{"compound": "VFeCu", "space_group": "Cmcm", "method": "r2SCAN", "principal EFG component Vzz at the Cu site [×10²¹ V/m²]": 0.16, "copper electric field gradient (EFG) asymmetry parameter": 0.95, "magnitude of the Cu quadrupole coupling constant [MHz]": 0.871, "highest Cu NQR frequency [MHz]": 0.497}
{"compound": "PbZrO3", "space_group": "Pnma", "method": "r2SCAN", "principal EFG component Vzz at the Pb site [×10²¹ V/m²]": -11.3, "lead electric field gradient (EFG) asymmetry parameter": 0.81, "principal EFG component Vzz at the Zr site [×10²¹ V/m²]": 1.26, "zirconium electric field gradient (EFG) asymmetry parameter": 0.72, "magnitude of the Zr quadrupole coupling constant [MHz]": 5.35, "highest Zr NQR frequency [MHz]": 1.48}
{"compound": "Y3ZrO6 (yttrium zirconium oxide)", "space_group": "No. 148", "method": "r2SCAN", "principal EFG component Vzz at the Y site [×10²¹ V/m²]": -6.69, "yttrium electric field gradient (EFG) asymmetry parameter": 0.93}
{"compound": "AlBS3", "space_group": "No. 36", "method": "r2SCAN+rVV10", "principal EFG component Vzz at the Al site [×10²¹ V/m²]": 1.17, "aluminum electric field gradient (EFG) asymmetry parameter": 0.22, "magnitude of the Al quadrupole coupling constant [MHz]": 4.16, "highest Al NQR frequency [MHz]": 1.24, "principal EFG component Vzz at the B site [×10²¹ V/m²]": -0.41, "boron electric field gradient (EFG) asymmetry parameter": 0.50}
{"compound": "CaRh2Si (calcium rhodium silicide)", "space_group": "No. 194", "method": "r2SCAN", "principal EFG component Vzz at the Rh site [×10²¹ V/m²]": -8.68, "rhodium electric field gradient (EFG) asymmetry parameter": 0.98}
{"compound": "Tl2PbSnF6 (thallium lead tin fluoride)", "space_group": "No. 1", "method": "r2SCAN", "principal EFG component Vzz at the Pb site [×10²¹ V/m²]": -31.4, "lead electric field gradient (EFG) asymmetry parameter": 0.02, "principal EFG component Vzz at the Sn site [×10²¹ V/m²]": -22.4, "tin electric field gradient (EFG) asymmetry parameter": 0.03}
{"compound": "Na4O4C", "space_group": "No. 1", "method": "r2SCAN", "principal EFG component Vzz at the C site [×10²¹ V/m²]": 3.05, "carbon electric field gradient (EFG) asymmetry parameter": 0.09}
{"compound": "Sc2HfRh3Si3", "space_group": "Amm2", "method": "r2SCAN", "principal EFG component Vzz at the Sc site [×10²¹ V/m²]": -0.57, "scandium electric field gradient (EFG) asymmetry parameter": 0.11, "magnitude of the Sc quadrupole coupling constant [MHz]": 3.05, "highest Sc NQR frequency [MHz]": 0.653, "principal EFG component Vzz at the Hf site [×10²¹ V/m²]": 2.72, "hafnium electric field gradient (EFG) asymmetry parameter": 0.06}
{"compound": "Hf-Nb-Ru compound HfNb3Ru4", "space_group": "No. 47", "method": "r2SCAN", "principal EFG component Vzz at the Hf site [×10²¹ V/m²]": 1.17, "hafnium electric field gradient (EFG) asymmetry parameter": 0.21, "magnitude of the Hf quadrupole coupling constant [MHz]": 95.0, "highest Hf NQR frequency [MHz]": 20.3}
{"compound": "FrNiO2", "space_group": "C2/m", "method": "r2SCAN+U", "principal EFG component Vzz at the Fr site [×10²¹ V/m²]": 17.6, "francium electric field gradient (EFG) asymmetry parameter": 0.49, "principal EFG component Vzz at the Ni site [×10²¹ V/m²]": -11.7, "nickel electric field gradient (EFG) asymmetry parameter": 0.53, "magnitude of the Ni quadrupole coupling constant [MHz]": 45.8, "highest Ni NQR frequency [MHz]": 24.0}
{"compound": "HoTeI", "space_group": "No. 59", "method": "r2SCAN+rVV10", "principal EFG component Vzz at the Te site [×10²¹ V/m²]": 4.25, "tellurium electric field gradient (EFG) asymmetry parameter": 0.03, "principal EFG component Vzz at the I site [×10²¹ V/m²]": -15.3, "iodine electric field gradient (EFG) asymmetry parameter": 0.22, "magnitude of the I quadrupole coupling constant [MHz]": 255, "highest I NQR frequency [MHz]": 75.7}
{"compound": "Hf2Ni3", "space_group": "I4/mmm", "method": "r2SCAN", "principal EFG component Vzz at the Hf site [×10²¹ V/m²]": 7.01, "hafnium electric field gradient (EFG) asymmetry parameter": 0.00, "magnitude of the Hf quadrupole coupling constant [MHz]": 571, "highest Hf NQR frequency [MHz]": 122}
{"compound": "Mg6NiCrO8 (magnesium nickel chromium oxide)", "space_group": "No. 123", "method": "r2SCAN+U", "principal EFG component Vzz at the Ni site [×10²¹ V/m²]": -3.97, "nickel electric field gradient (EFG) asymmetry parameter": 0.00, "magnitude of the Ni quadrupole coupling constant [MHz]": 15.5, "highest Ni NQR frequency [MHz]": 7.77, "principal EFG component Vzz at the Cr site [×10²¹ V/m²]": -9.50, "chromium electric field gradient (EFG) asymmetry parameter": 0.00}
{"compound": "MnCoGe", "space_group": "P-62m", "method": "r2SCAN", "principal EFG component Vzz at the Mn site [×10²¹ V/m²]": -1.34, "manganese electric field gradient (EFG) asymmetry parameter": 0.86, "magnitude of the Mn quadrupole coupling constant [MHz]": 10.7, "highest Mn NQR frequency [MHz]": 2.88, "principal EFG component Vzz at the Ge site [×10²¹ V/m²]": 10.4, "germanium electric field gradient (EFG) asymmetry parameter": 0.10}
{"compound": "Cs3Pb2I3Br4", "space_group": "Immm", "method": "r2SCAN+rVV10", "principal EFG component Vzz at the Pb site [×10²¹ V/m²]": 4.93, "lead electric field gradient (EFG) asymmetry parameter": 0.76}
{"compound": "MgCrF6", "space_group": "R-3", "method": "r2SCAN+U", "principal EFG component Vzz at the Mg site [×10²¹ V/m²]": -0.107, "magnesium electric field gradient (EFG) asymmetry parameter": 0.00, "magnitude of the Mg quadrupole coupling constant [MHz]": 0.515, "highest Mg NQR frequency [MHz]": 0.155, "principal EFG component Vzz at the Cr site [×10²¹ V/m²]": 10.5, "chromium electric field gradient (EFG) asymmetry parameter": 0.00}